Simulation summary

[r²SCAN molecular dynamics] HCl-treated Si(110) (starting termination of one H per top Si, uptake of 3.2 HCl per nm²), recoil ejection of SiHCl2 from the surface, kick along the outward normal to the group SiHCl2 as a whole, which has 1 Si-Si bond to the surface and whose Si lies 1.43 Å below the highest atom, 1.25 nm² cell at 0 K, one trajectory after a recoil of 5.125 eV: rise of the SiHCl2 (at 18.39 fs) = 0.560 Å, rise of the SiHCl2 (at 35.99 fs) = 1.04 Å, rise of the SiHCl2 (at 55.79 fs) = 1.51 Å, rise of the SiHCl2 (at 82.19 fs) = 2.02 Å, rise of the SiHCl2 (at 117.39 fs) = 2.52 Å